m-HfO₂, Ba-Zr pair (Ba_Hf–Zr_Hf), charge -1, spin 1/2, about C1 symmetry, nucleus: Hf with 7 O at 2.04 to 2.21 Å, 2.16 Å from the atom with the most spin by hybrid DFT (HSE06) (remark: this charge is never the stable one; the isotropic part lacks core polarization) → principal ¹⁷⁷Hf hyperfine value (smallest in size) -8.82 MHz, principal ¹⁷⁷Hf hyperfine value (middle in size) -9.15 MHz, principal ¹⁷⁷Hf hyperfine value (largest in size) -10.5 MHz